Simulation summary

Crystal  Case  Functional  Remark  Result
(101) surface of α-cristobalite SiO2 with 4.9 Q³ silanols per nm²  reaction Ge-O-H* + AlMe3 → Ge-O-AlMe2* + CH4 (next cycle's ligand exchange; following O-H* + GeCl4 → O-GeCl3* + HCl and then O-GeCl3* + H2O → O-GeCl2(OH)* + HCl and then O-GeCl2(OH)* + H2O → O-GeCl(OH)2* + HCl and then O-GeCl(OH)2* + H2O → O-Ge(OH)3* + HCl; the grafted Ge is bonded to one O of the surface), lateral cell size 1.63 nm²  HSE06-D3(BJ)//r2SCAN+rVV10  -  theoretical thin-slab Eg including surface states prior to reaction 7.57 eV; top of the slab's occupied states referenced to vacuum before the step -9.00 eV; E_LUMO − E_vac of the slab before reaction -1.44 eV; theoretical HOMO–LUMO gap of the thin slab at the TS (including surface states) 5.63 eV; theoretical gap between the highest occupied and lowest unoccupied levels of the reacted thin slab (surface states included, any gaseous product removed) 6.20 eV; ε_HOMO of the product slab relative to the vacuum level after removal of any volatile product -7.64 eV
Si(100)-(2×1), with one F on each dimer atom  etch step (*Si)2(*SiF)SiF + F2(g) → (*Si)2SiF2 + *SiF2 (F2 breaking the Si-Si dimer bond; doped with As; As in place of a subsurface Si, two bonds from the site), 1.18 nm² cell  HSE06-D3(BJ)//r2SCAN+rVV10  a state is metallic, and so sensitive to the k-mesh; for very heavy doping, and the dopant's effect is uncertain by about 0.1 eV; its electronic state is in doubt; its k-points omit Γ, so the gap may be too wide  theoretical electronic band gap of the thin slab model at the end of the step, including surface states, with any evolved gas removed 0.00 eV